First-principles data

Task: estimate the HSE06 result for the Os_Ga defect in wurtzite GaN [P63mc] (charge +2, spin 1/2, about Cs symmetry, nucleus: Ga with 4 N at 1.91 to 2.06 Å, 3.17 Å from the atom with the most spin, mean of 2 alike) (remark: the isotropic part lacks core polarization).
Answer: ⁶⁹Ga isotropic hyperfine coupling 47.9 MHz and ⁶⁹Ga anisotropic hyperfine parameter b (A∥ = a + 2b) 6.55 MHz